DFT results

Q: What does r2SCAN ΔSCF give for Mg on Ga's site next to S on P's site in zinc-blende GaP (space group F-43m) (charge 0, atom: S with 3 Ga at 2.41 Å and 1 Mg at 2.47 Å, part of the defect) (remark: such values missed their lab check, which had only other elements; one k-point can split like atoms by about 0.3 eV)?
A: The ΔEB(S 2p) relative to S_P (q = +1) is -0.46 eV, the S 2p initial-state CLS vs. S_P (q = +1) is -0.63 eV and the core-hole screening contribution to the S 2p binding-energy shift with respect to substitutional S_P with charge +1 is 0.17 eV.

Q: What does r2SCAN ΔSCF give for the sulfur-tin pair (S_As–Sn_Ga) in gallium(III) arsenide (charge 0, atom: S with 3 Ga at 2.36 to 2.37 Å, part of the defect) (remark: such values missed their lab check, which had only other elements; one k-point can split like atoms by about 0.3 eV)?
A: The ΔEB(S 2p) relative to S_As (q = +1) is -1.23 eV, the S 2p initial-state CLS vs. S_As (q = +1) is -1.28 eV and the core-hole screening contribution to the S 2p binding-energy shift with respect to substitutional S_As with charge +1 is 0.05 eV.

Q: What does PBEsol ΔSCF on r2SCAN geometries give for silver at the zinc position (Ag_Zn) in sphalerite (zinc(II) sulfide) (charge -1, atom: S with 3 Zn at 2.28 Å and 1 Ag at 2.49 Å, 2.5 Å from the defect) (remark: such values missed their lab check, which had only other elements)?
A: The S 2p XPS chemical shift relative to the defect-free host is -0.77 eV.

Task: estimate the PBEsol ΔSCF on r2SCAN geometries result for the sulfur-scandium pair (S_N–Sc_Ga) in gallium(III) nitride (charge +1, atom: S with 3 Ga at 2.25 to 2.26 Å and 1 Sc at 2.48 Å, part of the defect) (remark: such values missed their lab check, which had only other elements).
Answer: ΔEB(S 2p) relative to S_N (q = +1) -0.24 eV

Task: estimate the HSE06 ΔSCF on r2SCAN geometries result for the sulfur-yttrium pair (S_O–Y_Hf) in monoclinic hafnium dioxide (charge +1, on the O site with 3 Hf at 2.04 to 2.14 Å, atom: S with 1 O at 1.71 Å, 3 Hf at 2.51 to 2.67 Å and 1 Y at 2.71 Å, part of the defect) (remark: such values missed their lab check, which had only other elements).
Answer: ΔEB(S 2p) relative to S_O (q = 0) 2.99 eV

Q: What does HSE06 ΔSCF on r2SCAN geometries give for S on C's site next to Ti on Si's site in 4H-SiC (space group P63mc) (4H polytype, charge +2, on the C site with 4 Si at 1.89 Å and the Si site with 4 C at 1.88 to 1.89 Å, atom: S with 3 Si at 2.19 Å and 1 Ti at 2.46 Å, part of the defect) (remark: such values missed their lab check, which had only other elements)?
A: The ΔEB(S 2p) relative to S_C (q = +2) is -0.44 eV.